Simulation summary

r2SCAN predicts that Cd3Be3SSe5 (Cm) has an effective mass of electrons of 0.19 m0.